Compound & System & Functional & Remark & Result \\
\hline
SrTiO3 (perovskite, 8 f.u.) with Ga-for-Ti substitution (×1) and interstitial H (×1) & most stable configuration found, stress-free, Pm symmetry & r2SCAN+rVV10 & not checked against measurements; its symmetry isn't settled & largest displacement of O from its ideal site 0.33 Å; mean bond length of H 0.970 Å; shortest bond of H 0.970 Å; effective coordination number of H 1 \\
Ruddlesden-Popper Sr2TiO4 with 4 Sr replaced by Ba per 4 formula units & most stable ordering identified (P4/nmm), optimized at zero stress & r2SCAN+rVV10 & not checked against measurements & largest displacement of O from its ideal site 0.14 Å \\
Ruddlesden-Popper Sr2TiO4 with 1 Sr replaced by Ba per 4 formula units & P4mm structure at its equilibrium lattice parameters & r2SCAN+rVV10 & not checked against measurements & largest displacement of O from its ideal site 0.07 Å \\
coherent, periodic (111) multilayer of perovskite-phase SrTiO3 and SrZrO3 & (m, n) = (3, 1) cation layers, stress σ = 0, space group P-1 & r2SCAN+rVV10 & not checked against measurements & largest displacement of O from its ideal site 0.31 Å \\
rutile TiO2 with 2 Mg for Ti and 4 Ta for Ti in 12 formula units & lowest arrangement found, stress-free, space group Cmmm & r2SCAN+rVV10 & not checked against measurements & largest displacement of O from its ideal site 0.10 Å \\
perovskite SrTiO3:Hf (7 Hf_Ti per 8 f.u.) & one quasirandom arrangement, vanishing stress tensor, sp. gr. P-1 & r2SCAN+rVV10 & not checked against measurements & largest displacement of O from its ideal site 0.47 Å \\
perovskite SrTiO3:Zn (1 Zn_Sr per 4 f.u.) & stress-free, space group Pm & r2SCAN+rVV10 & not checked against measurements & largest displacement of O from its ideal site 0.58 Å \\
Ruddlesden-Popper Sr3Ti2O7 with 2 Ti replaced by Sn per 2 formula units & most stable ordering identified (P21/m), optimized at zero stress & r2SCAN+rVV10 & not checked against measurements & largest displacement of O from its ideal site 0.22 Å \\
perovskite SrZrO3 with 6 Ba for Sr in 8 formula units & one quasi-random cell, stress-free, space group P21/m & r2SCAN+rVV10 & not checked against measurements; its symmetry isn't settled & largest displacement of O from its ideal site 0.32 Å \\
anatase-type TiO2 with Ti-site co-doping by 1 Bi and 1 Ta per 8 formula units & most favorable arrangement found, P1 symmetry, no external stress & r2SCAN+rVV10 & not checked against measurements & largest displacement of O from its ideal site 0.70 Å \\
perovskite SrTiO3:Mg (1 Mg_Sr per 8 f.u.) & stress-free, space group Amm2 & r2SCAN+rVV10 & not checked against measurements & largest displacement of O from its ideal site 0.36 Å \\
rutile TiO2 with 2 Sc for Ti and 2 Sb for Ti in 8 formula units & lowest arrangement found, stress-free, space group C2/m & r2SCAN+rVV10 & not checked against measurements & largest displacement of O from its ideal site 0.10 Å \\
perovskite BaTiO3:Sn (7 Sn_Ti per 8 f.u.) & one quasi-random cell, stress-free, space group Pm-3m & r2SCAN+rVV10 & not checked against measurements & largest displacement of O from its ideal site 0.05 Å \\
perovskite SrHfO3 with 2 Ta for Hf and 1 Sr vacancy in 8 formula units & lowest arrangement found, stress-free, space group P1 & r2SCAN+rVV10 & not checked against measurements & largest displacement of O from its ideal site 0.45 Å \\
perovskite SrTiO3:Ca (5 Ca_Sr per 8 f.u.) & one quasi-random cell, stress-free, space group Pm & r2SCAN+rVV10 & not checked against measurements & largest displacement of O from its ideal site 0.43 Å \\
anatase-type TiO2 with Ti-site co-doping by 1 Al and 1 Ta per 16 formula units & lowest-energy ordering found, stress-free Pmm2 structure & r2SCAN+rVV10 & not checked against measurements & largest displacement of O from its ideal site 0.07 Å \\
rutile TiO2 with 1 Sc for Ti and 1 Sb for Ti in 8 formula units & lowest arrangement found, stress-free, space group C2/m & r2SCAN+rVV10 & not checked against measurements & largest displacement of O from its ideal site 0.12 Å \\
perovskite BaTiO3:Sn (5 Sn_Ti per 8 f.u.) & one quasi-random cell, stress-free, space group Amm2 & r2SCAN+rVV10 & not checked against measurements & largest displacement of O from its ideal site 0.08 Å \\